DFT results

| Formula | Space group | System | Method | Relative energy ΔE_LDA with respect to the trial's reported lower-energy structure [meV atom⁻¹] |
|---|---|---|---|---|
| HfZrN2 (hafnium zirconium nitride) | R-3m, #166 | compare: structure | LDA against the same structure relaxed again | 25 |